crystal; theory; remark; valence band step from the substrate to the film [eV]; conduction band step from the substrate to the film [eV]
Fm-3m BaSe(100) on Pm-3m CsPbF3(100); r2SCAN+rVV10 with HSE06 band edges; -; 0.687; 0.593
film of cubic zinc sulfide (100) on cubic calcium oxide (100); r2SCAN+rVV10 with HSE06 band edges; -; 1.17; -0.734
film of tetragonal NaMgAs(001) on tetragonal hafnium oxide (001); r2SCAN+rVV10 with HSE06 band edges; -; 4.35; -0.195
film of monoclinic gallium(III) selenide (010) on cubic carbon(110); r2SCAN+rVV10 with HSE06 band edges; -; 0.568; -2.68
film of rhombohedral Ba₂PCl(10-14) on cubic silicon(111); r2SCAN+rVV10 with HSE06 band edges; -; -0.463; 0.237
film of tetragonal germanium dioxide (100) on tetragonal lanthanum copper oxysulfide (001); r2SCAN+rVV10 with HSE06 band edges; -; -3.83; -2.94
film of rhombohedral Ba₃P₂O₈(0001) on rhombohedral lanthanum aluminate (0001); r2SCAN+rVV10 with HSE06 band edges; -; 0.199; 2.01
film of tetragonal tribarium silicate (001) on tetragonal zirconia(001); r2SCAN+rVV10 with HSE06 band edges; -; 2.23; 1.47
Cc Cu2GeS3(010) on P-1 In4Sn3O12(001); r2SCAN+rVV10 with HSE06 band edges; -; 2.57; 1.02
film of cubic boron nitride (110) on tetragonal palladium sulfide (101); r2SCAN+rVV10 with HSE06 band edges; -; -1.34; 3.57
film of cubic potassium bromide (110) on orthorhombic La₂TiO₅(001); r2SCAN+rVV10 with HSE06 band edges; -; -0.651; -0.229
film of cubic cesium auride (110) on orthorhombic Y₃GaO₆(110); r2SCAN+rVV10 with HSE06 band edges; -; 2.26; -2.10
Fm-3m KH(100) on Pm-3m BaSnO3(100); r2SCAN+rVV10 with HSE06 band edges; -; -0.342; 1.58
Pnma Sb2Se3(100) on P4/nmm BiOI(001); r2SCAN+rVV10 with HSE06 band edges; -; 1.36; 0.695
film of trigonal magnesium chloride (0001) on trigonal Mg₃Nb₆O₁₁(0001), lattice match 2; r2SCAN+rVV10 with HSE06 band edges; -; -6.50; -0.677
film of monoclinic bismuth dioxide (100) on orthorhombic InGaN₂(010) [wurtzite (10-10)]; r2SCAN+rVV10 with HSE06 band edges; -; -1.25; -0.536
film of cubic silver iodide (110) on cubic cadmium telluride (110); r2SCAN+rVV10 with HSE06 band edges; -; -0.337; 0.647
film of orthorhombic thallium fluoride (100) on cubic silicon(110); r2SCAN+rVV10 with HSE06 band edges; -; -1.57; 0.814
film of tetragonal InGaP₂(100) [zincblende (110)] on cubic zirconia(110); r2SCAN+rVV10 with HSE06 band edges; -; 3.24; 0.0222
film of cubic strontium sulfide (100) on hexagonal cadmium selenide (10-10); r2SCAN+rVV10 with HSE06 band edges; -; -0.776; 1.18
film of tetragonal mercuric iodide (001) on cubic barium stannate (100); r2SCAN+rVV10 with HSE06 band edges; -; -0.00508; -0.820
Fm-3m MnO(100) on Immm RbO(001); r2SCAN+rVV10 with HSE06 band edges; -; -2.08; -2.57
film of tetragonal praseodymium oxyiodide (001) on trigonal germanium nitride (10-10); r2SCAN+rVV10 with HSE06 band edges; 4f levels left out; -1.11; -0.610
C2/m SrBi2O4(100) on P-3m1 Tm2O2S(01-11); r2SCAN+rVV10 with HSE06 band edges; 4f levels left out; -0.402; -1.00
film of cubic cesium lead fluoride (110) on cubic silicon(110); r2SCAN+rVV10 with HSE06 band edges; -; -1.01; 0.632
R-3m RbDyS2(10-11) on P-3m1 CaCd2As2(0001), fit 2; r2SCAN+rVV10 with HSE06 band edges; 4f levels left out; -2.44; -0.210
film of monoclinic ScAl₃N₄(010) [wurtzite (11-20)] on tetragonal copper indium sulfide (103); r2SCAN+rVV10 with HSE06 band edges; -; -1.38; 2.47
Cmcm CsCuO(100) on Pbca HfO2(001); r2SCAN+rVV10 with HSE06 band edges; -; 2.84; -0.977
film of cubic Bi₁₂GeO₂₀(110) on orthorhombic yttrium orthoaluminate (100); r2SCAN+rVV10 with HSE06 band edges; -; 0.967; -3.02
film of tetragonal Th₂N₂Te(103) on cubic indium phosphide (110); r2SCAN+rVV10 with HSE06 band edges; -; -0.0117; 0.652
film of tetragonal magnesium fluoride (100) on tetragonal hafnium oxide (100), lattice match 2; r2SCAN+rVV10 with HSE06 band edges; -; -3.11; 0.213
film of orthorhombic Rb₂Se₃(110) on tetragonal copper indium sulfide (101); r2SCAN+rVV10 with HSE06 band edges; -; 0.178; 0.533